Computed values

gaseous Ta(NtBu)(NEt2), name: (tert-butylimido)(diethylamido)tantalum | r2SCAN-D4//ωB97X-D3(BJ) | triplet energy relative to the singlet (without ZPE): 0.26 eV
H2 adsorbed on Ru(10-11) | optB88-vdW//rev-vdW-DF2 (remark: the same calculation in rev-vdW-DF2 missed its lab check on binding energies; some starts fell apart, so it may be short-lived) | Gibbs adsorption energy within the harmonic approximation at 200 °C and 10 Pa: 0.46 eV | Gibbs adsorption energy within the harmonic approximation at 300 °C and 10 Pa: 0.65 eV | Gibbs adsorption energy within the harmonic approximation at 400 °C and 10 Pa: 0.84 eV
gaseous NbI4⁻, triplet, anion of: niobium tetraiodide | ωB97M-V//ωB97X-D3(BJ) (remark: the singlet is spin-contaminated, so the true gap is probably about twice this) | Eel(S = 0) − Eel(S = 1): 0.32 eV
the gas-phase reaction BH2(NHMe) → BH + MeNH2 | transition-state theory on ωB97M-V//PBE0-D3(BJ) (remark: not checked against measurements; the saddle lies below the separated products; the program warned about an electronic state) | log10 of the HPL rate constant k∞ in s⁻¹ at 200 °C: -38.2 | log10 of the HPL rate constant k∞ in s⁻¹ at 300 °C: -28.5 | log10 of the HPL rate constant k∞ in s⁻¹ at 400 °C: -21.7
Ti(NH)I2* → TiI2* + NH* on N/Ti-terminated TiN(100) | r2SCAN+rVV10//rev-vdW-DF2 (remark: this method puts whole depositions too far uphill) | reaction energy relative to isolated adsorbed species, without coadsorbate interactions: 2.07 eV
amorphous Si-O-C network in which 9% of the atoms are C and none are H (model stoichiometry Si42C10O64), one CO2 molecule | PBE0-D3(BJ) on r2SCAN+rVV10 geometries (remark: not checked against measurements; the glass is a bond-switching model; for the intact gas, which may also react with the glass) | solution energy at the most stable site (relative to the free gas, negative if bound, median of 5 cells): -0.47 eV
H/Ge(100)-(2×1) at one H per dimer atom, PCl3 adsorbed, 1.28 nm² slab cell, gas phase at 10 Pa | transition-state theory on ωB97M-V//r2SCAN+rVV10 (remark: not checked against measurements) | log10(equilibrium coverage) of the molecularly adsorbed species at 250 °C, as a fraction of sites and with reactions neglected: -8.9
reaction Ir(CH2CHCCH2)(Cp)* → Ir(Cp)* + CH2CHCCH2* on Ir(211) | harmonic transition-state theory on RPBE//rev-vdW-DF2 | log10 kf(200 °C) in s⁻¹: 11.5 | log10 kf(300 °C) in s⁻¹: 11.9 | log10 kf(400 °C) in s⁻¹: 12.2 | log10 of the reverse rate constant in s⁻¹ at 300 °C, per site at unit coverages: 7.2
Si(111), with one Cl on each top Si atom, after adsorbing 10.4 Cl per nm², 1.15 nm² cell | r2SCAN+rVV10 (remark: a rebuilt layer, which a real surface needn't reach; this method missed its lab check on level shifts) | change in vacuum level on surface modification, aligned to the potential in the slab interior: 0.19 eV
an O vacancy in amorphous Ga-Zn oxide (Ga:Zn = 1:1), 162-atom sample no. 2 | hybrid DFT (HSE06) (remark: a learned potential made the glass; not checked against measurements; the RPA puts such levels lower in energy) | CTL (+2/0) depth from the CBM, most stable site at each charge: -0.16 eV
aqueous half-reaction [Co(HO2)(H2O)5]²⁺ + e⁻ ⇌ [Co(HO2)(H2O)5]⁺, ligand, in any protonation state: peroxide | ωB97M-V/SMD//B3LYP-D4 with 12 explicit outer waters (remark: the method's mean absolute error on like measurements is 0.19 V; a ligand is largely a radical, so the oxidation state is only formal) | standard potential E° vs. SHE: 1.13 V
non-crystalline In-Ga oxide of metal composition In:Ga = 1:2, Ga atom (with a share of the trapped electrons; neighbours O at 1.87, 1.87 and 1.89 Å; nearest metal In at 2.49 Å; 1.61 Å from the defect) at an O vacancy (charge 0; the missing O was bonded to 1 In and 2 Ga; nearest metals Ga at 1.6 Å, Ga at 1.8 Å, In at 2.2 Å, Ga at 3.2 Å and Ga at 3.5 Å) | DFT (r2SCAN) (remark: a learned potential made the glass) | defect-induced increase in the s-electron population of the atom's sphere: 0.10